Simulation summary

1. Ga dangling bond (backed by three N) with added SH near the interface of Al2O3 on Al0.25Ga0.75N(0001), 0.8 Å into the Al0.25Ga0.75N from interface 1, the Ga face, (0001), of Al0.25Ga0.75N against Al2O3: HISS (remark: one site in one model; a lower structure may be missing; the passivant also bonds to other atoms; the passivant doesn't stay bonded at the defect; the defect moves or rebonds away from this site; a nearby site is lower; a lower state of another sort isn't counted; its depth differs with its charge; the same calculation in HSE06 missed its lab check) E(+2/+1) − E_V, with E_V of Al0.25Ga0.75N 1.11 eV, E(+1/0) − E_V, with E_V of Al0.25Ga0.75N 1.83 eV